formula & space group & method & remark & result \\
\hline
As1 Ir1 Se1 & Pmn21 & r²SCAN & - & theoretical smallest valence-to-conduction band separation at the same k-point 1.81 eV \\
H1 Li3 Se1 & Pm-3m & HSE & - & theoretical band-gap energy 4.46 eV \\
Ag2 Sc2 Tc1 & I4/mmm & phonons alone in r²SCAN, at 300 K & - & r2SCAN electron mean free path at 300 K 6.9 nm \\
C3 Cd1 Hf1 N6 & P-6c2 & r²SCAN & without LO-TO splitting & highest Γ-point phonon frequency 2274 cm^-1 \\
SrSnN2 & R-3m & HSE & - & net magnetization 0.00 Bohr magnetons per atom \\
Br6 Ge1 Na2 Sn1 & R3 & r²SCAN+rVV10 & - & V/N 31.9 Å³/atom \\
Na2Li4S3 & I4/mmm & HSE & - & theoretical smallest valence-to-conduction band separation at the same k-point 4.47 eV \\
LaMgSiAs & P-3m1 & GGA-PBEsol & - & ρ 4.90 g cm⁻³; density of states at the Fermi energy 0.24 per eV per atom \\